DFT results

Task: estimate the HSE06 ΔSCF result for a Si atom (bonded to 3 O at 1.62 to 1.66 Å and 1 Si at 2.47 Å; 1.3 Å from the defect's centre; 5.6 Å into the amorphous SiO2 from the interface) at an O vacancy (charge 0; 5.6 Å into the amorphous SiO2 from the interface) in a stack of SiO2 on Si0.5Ge0.5(001) strained to Si (remark: atoms' shifts narrowly missed their lab check; one small model of the interface; the alloy is an ordered stand-in; the frozen core made Si's shifts 12% too large in test molecules; includes this model's interface dipole).
Answer: Si 2p XPS chemical shift relative to the average binding energy inside defect-free Si0.5Ge0.5 3.77 eV

Task: estimate the rev-vdW-DF2 result for solid Sc(C11H20NO2)3 (C11H20NO2 has SMILES COCCN=C(C)C=C([O-])C(C)(C)C) (P-1 molecular solid, 2 f.u. in each primitive cell, hypothetical packing borrowed from the analogous erbium compound) (remark: this method missed its lab check on differences between like compounds; this functional's sublimation energies depend on the pseudopotentials).
Answer: vibrationless sublimation energy Δ_subE at 0 K 180.8 kJ mol⁻¹, Δ_subH at 298 K (approximated by static Δ_subE − 2RT) 175.8 kJ mol⁻¹, rigid-molecule static sublimation energy (in-crystal molecular geometry) 203.5 kJ mol⁻¹ and molecular relaxation energy (gas-phase minimum minus isolated molecule at its crystal geometry) -22.7 kJ mol⁻¹